Calculated properties

DFT-r2SCAN gives O at a substitutional site in silicon (charge +1, C2v symmetry, local vibrational mode: the highest of 2, an asymmetric Si-O-Si stretch) an ω_harm of 798 cm⁻¹, a vibrational wavenumber in the harmonic approximation using a cell with 64 sites and a single k point of 778 cm⁻¹ and a harmonic vibrational frequency with ¹⁸O substituted for ¹⁶O at the defect O atom of 763 cm⁻¹.
HSE06-D3(BJ)//r²SCAN+rVV10 with a ωB97M-V cluster correction predicts that the reaction SiH2Cl2(g) → SiH2Cl* + Cl* (dissociative adsorption; SiH2Cl goes to the Sn atom and Cl to the Si atom) at the two atoms of one dimer (bare Si and bare Sn) on otherwise hydrogen-terminated Si(001) 2x1 surface (cell cross-section 2.36 nm² parallel to the surface) (remark: r2SCAN+rVV10 missed its lab check on barriers; a barrierless path may exist) has an activation energy with respect to the adsorbed reactant of 0.51 eV, an ETS − E(separated reactants) of -0.04 eV, a reverse barrier of 1.91 eV and a maximum uphill energy along the reaction pathway, from any state to any later one of 0.51 eV.
DFT-HSE06 predicts that Sb substituting for Ga in gallium nitride (charge-state-specific ground-state geometry) (remark: not checked against measurements) has a trap level Et − Ev (+/2+) of 2.53 eV, a linear pressure coefficient of ε(+2/+1) − E_VBM of 17 meV/GPa and a linear pressure coefficient of E_CBM − ε(+2/+1) of 22 meV/GPa.
HSE06-D3(BJ)//r²SCAN+rVV10 predicts that the reaction Ga (second layer) + Si (top layer) → Ga (top layer) + Si (second layer) (direct exchange between the top two layers; the two bonded atoms swap places directly, with no adatom or vacancy to help) on clean Si(001)-2x1 with its in-plane lattice constant changed by +1.5% (cell cross-section 2.44 nm² parallel to the surface) (remark: not checked against measurements; a bare dimer is flat rather than buckled in some state; its electronic state is in doubt; on this stretched face a flat dimer may be lower) has an energy of the products relative to the reactants of -0.43 eV and a reaction energy for forming the product at the most favorable site found of -0.57 eV.
PBE0-D3(BJ) gives the gas-phase reaction PH2(OEt) → PH3 + MeCHO (remark: not checked against measurements) a single-step enthalpy barrier at 298 K of 307.8 kJ/mol and a ΔS‡ (298 K, 1 bar), one step of 0 J/(mol K).
RPBE gives O at the Rh(111)/β-Si3N4(0001) coincidence interface (areal solute density 1/1.56 nm⁻², commensurate 25:3 surface cells, θ = 30°, ε(Si3N4) = 2%, 2%) (remark: the same calculation in r2SCAN missed its lab check; an idealized interface, with no sites tried inside the Si3N4; includes a transfer of charge that parted faces wouldn't have) a Rice-Wang embrittlement energy per solute atom, signed negative for embrittlers and positive for cohesion enhancers, solute ending up on the Si3N4 fracture surface of 0.37 eV.
DFT-r2SCAN gives Cu2Cd Laves phase (P63/mmc, no. 194) (r2SCAN-relaxed structure) an average Fermi velocity of 9.44 ×10⁵ m/s.
PBEsol on r²SCAN geometries predicts that Si migration by the vacancy mechanism in Ti2CN (I41/amd) (an ordered alloy, on Ti's site, paired with a vacancy of Ti) (remark: not checked against measurements) has a solute–vacancy binding enthalpy at 0 K (positive when the pair is bound) of 0.32 eV.
DFT-HSE06 predicts that HfMo2 (Fd-3m) (remark: not checked against measurements) has a product of bulk resistivity and electron mean free path, ρ₀λ, for constant mean free path of 12.9 ×10⁻¹⁶ Ω m².
DFT-r2SCAN predicts that an O atom (neighbours Zn at 1.87 Å (which has 3 O), Zn at 2.06 Å (5 O), In at 2.09 Å (5 O), Zn at 2.13 Å (5 O); 2.45 Å from the defect) at an O vacancy (charge +2; the missing O was bonded to 1 In and 3 Zn; nearest metals Zn at 2.0 Å, Zn at 2.3 Å, In at 2.6 Å, Zn at 2.7 Å and Zn at 3.3 Å) in amorphous In-Zn oxide (In:Zn = 1:3) (remark: such values missed their lab check; a learned potential made the glass; the sign means little, as η is near 1) has a ¹⁷O C_Q of -2.33 MHz and a ηQ of 0.96.
r²SCAN+rVV10 predicts that one N2 molecule in phosphorus-doped oxide (PSG) with 1 P per 8 Si (Si32P4O74 cell) (most stable site in a single supercell, center 3.21 Å from the nearest unperturbed host atom, shortest guest–host distance d(N–O) = 3.08 Å, static) (remark: the glass is a bond-switching model) has a highest harmonic vibrational wavenumber of the guest in the rigid glass of 2490 cm⁻¹, a 2nd highest harmonic frequency from the guest-only partial Hessian of 100 cm⁻¹, a rigid-host harmonic frequency ω of guest mode 3 (in descending order of frequency) of 90 cm⁻¹, a harmonic vibrational frequency of the guest's 4th highest mode with the glass atoms frozen of 70 cm⁻¹, a harmonic vibrational frequency of the guest's 5th highest mode with the glass atoms frozen of 50 cm⁻¹ and a harmonic vibrational frequency of the guest's 6th highest mode with the glass atoms frozen of 40 cm⁻¹.
harmonic transition-state theory on r²SCAN+rVV10//rev-vdW-DF2 predicts that the dissociation of adsorbed NHN into adsorbed N2 and H on W(110) (remark: the same calculation in rev-vdW-DF2 missed its lab check on barriers) has a log10(kf/s⁻¹) at 200 °C of 1.9, a log10(kf/s⁻¹) at 300 °C of 3.9, a log10(kf/s⁻¹) at 400 °C of 5.4 and a log10 of the reverse rate constant in s⁻¹ at 300 °C, per site at unit coverages of -2.4.